optB88-vdW//rev-vdW-DF2 gives the step HCOOH* + Cl* → HCOO* + HCl* on Rh(211) with a preadsorbed Cl coverage of 5.6 nm⁻² (simulation cell of 1.07 nm² in the surface plane) (remark: the same calculation in rev-vdW-DF2 missed its lab check on clean surfaces' barriers; the saddle has no imaginary mode on a rigid slab) an activation barrier from the separately adsorbed reactants of 0.45 eV, a reverse activation barrier from the separately adsorbed products of 0.08 eV and an energy of the transition state less that on the clean surface, both relative to the gas of 0.96 eV.
r2SCAN+rVV10//rev-vdW-DF2 predicts that the reaction Ti(N(CH3)2)2Cl2* + SiH3* → Ti(N(CH3)2)2Cl* + SiH3Cl* on Si-terminated C49-TiSi2(021) (axes a < c < b) (remark: the same calculation in rev-vdW-DF2 missed its lab check) has an activation barrier from the separately adsorbed reactants of 1.13 eV.
r2SCAN+rVV10//rev-vdW-DF2 predicts that the reaction Ru(MeCp)2* + O* → Ru(MeCp)* + cyclo[C(CH3)(O)CHCHCHCH]* on Ru(0001) precovered with 7.5 O per nm² (simulation cell of 1.59 nm² in the surface plane) (remark: the same calculation in rev-vdW-DF2 missed its lab check on clean surfaces' barriers; only an estimate, as no saddle converged) has an activation barrier from the separately adsorbed reactants of 2.32 eV.
optB88-vdW//rev-vdW-DF2 gives the reaction Ir(EtCp)(chd)* + O* → Ir(cyclo[C(CH2CH2)CHCHCHCH])(chd)* + OH* on Ir(100) (chd: 1,3-cyclohexadiene) (remark: the same calculation in rev-vdW-DF2 missed its lab check; an adsorbed state has a lower form, perhaps behind a barrier) an activation barrier from the separately adsorbed reactants of 1.35 eV.
rev-vdW-DF2 predicts that the reaction Co(tmeda)Cl2* + Si* → Co(tmeda)Cl* + SiCl* on Si-terminated CoSi2(111) (tmeda: tetramethylethylenediamine) (remark: this method missed its lab check; the barrier may be too low, as DFT didn't follow the whole path; a lower minimum lies just before the saddle; the top lies below the separated reactants or products) has an activation barrier from the separately adsorbed reactants of -0.15 eV.
optB88-vdW//rev-vdW-DF2 predicts that the reaction of adsorbed MoO2Cl2 with adsorbed SiI3 to adsorbed MoO2Cl and adsorbed SiClI3 on Si-terminated hexagonal MoSi2(10-11) (remark: the same calculation in rev-vdW-DF2 missed its lab check; the surface itself rearranges; an adsorbate has partly split; a lower path, on which other bonds change too, may exist) has an activation barrier from the separately adsorbed reactants of 2.06 eV.
r2SCAN+rVV10//rev-vdW-DF2 predicts that the Langmuir–Hinshelwood step cyclo[CCHCH2CHCCHCH2CH](a) + O(a) → cyclo[CCCH2CHCCHCH2CH](a) + OH(a) over Pt(111) (remark: the same calculation in rev-vdW-DF2 missed its lab check) has an activation barrier from the separately adsorbed reactants of 1.65 eV.
RPBE//rev-vdW-DF2 predicts that the surface step Al(CH3)2Cl* + ZrI4* → Al(CH3)2ClI* + ZrI3* at the Al-terminated (110) facet of D0_23-type ZrAl3 (remark: only an estimate, as no saddle converged) has an activation barrier from the separately adsorbed reactants of 0.97 eV.